With r2SCAN+rVV10, we obtain for amorphous La38Ti33Hf29 oxide (remark: a learned potential made the glass) a Cahill–Pohl κ_min at 300 K of 0.86 W/(m·K), a Cahill minimum lattice thermal conductivity κ_min at high temperature of 0.95 W/(m·K), a longitudinal wave velocity of 4.83 km/s and a transverse acoustic velocity of 2.49 km/s.